DFT results

When α-magnesium metal (-0.8% biaxial strain in the (11-20) plane) is calculated with EAM (force field), the total energy per atom referenced to zero strain is 0.633 meV per atom and the mean in-plane stress (negative in compression) is -0.550 GPa.

We ran DFT (LDA) on In2PAs [P-4m2] (+3% uniaxial strain along [001]) and found that its total energy per atom referenced to zero strain is 4.082 meV per atom and its stress along the uniaxial loading direction (positive for tension) is 1.735 GPa.

When monoclinic Ag$_6$STeI$_2$ [C2, No. 5] (-0.75% uniaxial strain along [001]) is calculated with PET-OMAD-S (machine-learned potential), the total energy per atom referenced to zero strain is 0.071 meV per atom and the stress along the uniaxial loading direction (positive for tension) is -0.131 GPa.

We ran DFT-PBEsol on monoclinic Na$_2$MgGeO$_4$ [C2/m, No. 12] (-1.5% biaxial strain in the (001) plane) and found that its total energy per atom referenced to zero strain is 4.099 meV per atom and its mean in-plane stress (negative in compression) is -4.166 GPa.

When orthorhombic LiCuZrS$_3$ [Cmcm, No. 63] (+2.25% biaxial strain in the (001) plane) is calculated with PET-MAD-S 1.6+D3(BJ) (machine-learned potential), the total energy per atom referenced to zero strain is 7.386 meV per atom and the mean in-plane stress (negative in compression) is 2.819 GPa.

We ran DFT-r2SCAN on orthorhombic Pb$_3$Si$_5$ [Pmm2, No. 25] (-2% biaxial strain in the (001) plane) (remark: doubtful) and found that its total energy per atom referenced to zero strain is 5.528 meV per atom.

We ran DFT (LDA) on rock-salt PbTe [Fm-3m] (+2.4% biaxial strain in the (111) plane, other dimensions held) and found that its total energy per atom referenced to zero strain is 11.80 meV per atom and its mean in-plane stress (negative in compression) is 2.319 GPa.

We ran DFT-r2SCAN on pre-perovskite PbTiO3 [I4/m] (+3.6% biaxial strain in the (001) plane) and found that its total energy per atom referenced to zero strain is 9.097 meV per atom and its mean in-plane stress (negative in compression) is 2.832 GPa.

We ran PET-OMat-S (machine-learned potential) on rhombohedral Li$_2$TaNbO$_6$ [R3, No. 146] (+0.75% biaxial strain in the (0001) plane) and found that its total energy per atom referenced to zero strain is 0.849 meV per atom and its mean in-plane stress (negative in compression) is 1.562 GPa.

We ran DFT-PBE on Ba3Ti2SnO9 [Pmm2] (+0.8% uniaxial strain along [100]) and found that its total energy per atom referenced to zero strain is 0.498 meV per atom and its stress along the uniaxial loading direction (positive for tension) is 1.562 GPa.

We ran PET-OMat-S (machine-learned potential) on trigonal TiMoAlC [P$\bar{3}$m1, No. 164] (+3% biaxial strain in the (0001) plane, other dimensions held) and found that its total energy per atom referenced to zero strain is 27.14 meV per atom and its mean in-plane stress (negative in compression) is 10.02 GPa.

We ran rev-vdW-DF2 on monoclinic WMoS$_2$Se$_2$ [Pm, No. 6] (+1% biaxial strain in the (001) plane) (remark: doubtful: it includes the strain energy of another functional's geometry) and found that its total energy per atom referenced to zero strain is -2.642 meV per atom.

We ran DFT-PBE on monoclinic tungstic oxide [P2$_1$/c, No. 14] (+4.5% biaxial strain in the (001) plane) and found that its total energy per atom referenced to zero strain is 14.35 meV per atom and its mean in-plane stress (negative in compression) is 4.575 GPa.

We ran DFT-PBE on trigonal zinc silicon nitride [P3m1, No. 156] (+3% biaxial strain in the (11-20) plane, other dimensions held) and found that its total energy per atom referenced to zero strain is 21.98 meV per atom and its mean in-plane stress (negative in compression) is 10.13 GPa.

When Cd2SSe [C2/m] (+0.75% biaxial strain in the (100) plane) is calculated with PET-OMat-S (machine-learned potential), the total energy per atom referenced to zero strain is 0.691 meV per atom and the mean in-plane stress (negative in compression) is 0.662 GPa.

When trigonal Y$_3$C$_2$Br [P$\bar{3}$m1, No. 164] (+1.5% biaxial strain in the (0001) plane) is calculated with DFT-PBEsol, the total energy per atom referenced to zero strain is 5.180 meV per atom and the mean in-plane stress (negative in compression) is 3.229 GPa.

When monoclinic SnSSe [C2/m, No. 12] (-1% uniaxial strain along [010]) is calculated with DFT (LDA), the total energy per atom referenced to zero strain is 0.788 meV per atom and the stress along the uniaxial loading direction (positive for tension) is -1.064 GPa.

When monoclinic ScVMo$_2$ [P2/m, No. 10] (+3% biaxial strain in the (010) plane, other dimensions held) is calculated with PET-MAD-S 1.6 (machine-learned potential), the total energy per atom referenced to zero strain is 29.42 meV per atom and the mean in-plane stress (negative in compression) is 9.010 GPa.

When phenacite-type germanium(IV) nitride (-1.2% biaxial strain in the (0001) plane) is calculated with DFT-PBEsol (remark: doubtful), the total energy per atom referenced to zero strain is 5.119 meV per atom.

When an isolated sheet of PtSSe (+1% biaxial strain in its plane) is calculated with DFT-PBEsol, the total energy per atom referenced to zero strain is 2.012 meV per atom and the mean normal membrane stress (tension positive) is 0.981 N/m.

When 2H-CuGaO2 [P63/mmc] (+1% biaxial strain in the (11-20) plane, other dimensions held) is calculated with PET-OMAD-S (machine-learned potential), the total energy per atom referenced to zero strain is 3.046 meV per atom and the mean in-plane stress (negative in compression) is 4.361 GPa.

When an isolated sheet of germanium monotelluride (+2% biaxial strain in its plane) is calculated with DFT-PBEsol, the total energy per atom referenced to zero strain is 6.311 meV per atom and the mean normal membrane stress (tension positive) is 1.181 N/m.

We ran CHGNet 0.3.0 (machine-learned potential) on cubic cesium silver bismuth chloride (-1.2% biaxial strain in the (111) plane) and found that its total energy per atom referenced to zero strain is 0.459 meV per atom and its mean in-plane stress (negative in compression) is -0.201 GPa.

When trigonal MgCd$_3$Te$_4$ [P3m1, No. 156] (+2% uniaxial strain along [11-20]) is calculated with PBE+D3, the total energy per atom referenced to zero strain is 1.651 meV per atom and the stress along the uniaxial loading direction (positive for tension) is 0.606 GPa.

We ran SevenNet-0+D3(BJ) (machine-learned potential) on orthorhombic Cu$_2$InAlO$_4$ [Imm2, No. 44] (+1% biaxial strain in the (100) plane, other dimensions held) and found that its total energy per atom referenced to zero strain is 3.118 meV per atom and its mean in-plane stress (negative in compression) is 4.078 GPa.

We ran PET-OMat-S (machine-learned potential) on FeCoB [Amm2] (-3% uniaxial strain along [100]) and found that its total energy per atom referenced to zero strain is 8.063 meV per atom and its stress along the uniaxial loading direction (positive for tension) is -9.777 GPa.

We ran PET-OMat-S+D3(BJ) (machine-learned potential) on monoclinic YSc$_3$InN$_5$ [Cm, No. 8] (+3.6% uniaxial strain along [010]) and found that its total energy per atom referenced to zero strain is 14.86 meV per atom and its stress along the uniaxial loading direction (positive for tension) is 10.66 GPa.

We ran PET-MAD-S 1.6 (machine-learned potential) on YGe3 [Cmcm] (-1% biaxial strain in the (001) plane) and found that its total energy per atom referenced to zero strain is 2.002 meV per atom and its mean in-plane stress (negative in compression) is -1.594 GPa.

When rhombohedral SnGe$_3$ [R3m, No. 160] (-1.5% uniaxial strain along [11-20], other dimensions held) is calculated with MACE-MPA-0 (machine-learned potential), the total energy per atom referenced to zero strain is 1.880 meV per atom and the stress along the uniaxial loading direction (positive for tension) is -1.567 GPa.

We ran DFT-PBE on monoclinic Zn$_2$GaAl$_3$O$_8$ [Cm, No. 8] (-3% uniaxial strain along [001], other dimensions held) and found that its total energy per atom referenced to zero strain is 8.815 meV per atom and its stress along the uniaxial loading direction (positive for tension) is -8.848 GPa.

We ran rigid-ion Morse (force field) on trigonal Mg$_2$ZnO$_3$ [P$\bar{3}$m1, No. 164] (+2% uniaxial strain along [0001], other dimensions held) and found that its total energy per atom referenced to zero strain is 3.700 meV per atom and its stress along the uniaxial loading direction (positive for tension) is 6.276 GPa.

We ran PET-MAD-S 1.6+D3(BJ) (machine-learned potential) on monoclinic carbon dioxide [C2, No. 5] (-4.5% biaxial strain in the (001) plane) and found that its total energy per atom referenced to zero strain is 35.87 meV per atom and its mean in-plane stress (negative in compression) is -14.78 GPa.